Computed values

HSE06 gives chromium substituting for silicon (CrSi) in beta-Si<sub>3</sub>N<sub>4</sub> [P6<sub>3</sub>/m, No. 176] (charge -2, spin 2, about Cs symmetry, nucleus: Cr with 4 N at 1.94 to 2.00 Å, part of the defect and with the most spin) (remark: transition-metal guests' couplings missed their lab check; the orbital term is left out, and may be large) a principal ⁵³Cr hyperfine value (smallest in size) of 12.7 MHz, a principal ⁵³Cr hyperfine value (middle in size) of 22.7 MHz, a principal ⁵³Cr hyperfine value (largest in size) of 33.2 MHz and a core-polarization part of the isotropic ⁵³Cr hyperfine coupling of 47.6 MHz. HSE06 predicts that Cr on Ga's site in β-Ga2O3 [C2/m] (charge +2, spin 1/2, on the Ga site with 4 O at a mean 1.84 Å, about Cs symmetry, nucleus: Cr with 4 O at 1.67 to 1.71 Å, part of the defect and with the most spin) (remark: transition-metal guests' couplings missed their lab check; the orbital term is left out, and may be large) has a principal ⁵³Cr hyperfine value (smallest in size) of 21.0 MHz, a principal ⁵³Cr hyperfine value (middle in size) of -30.3 MHz, a principal ⁵³Cr hyperfine value (largest in size) of 57.3 MHz and a core-polarization part of the isotropic ⁵³Cr hyperfine coupling of 52.7 MHz.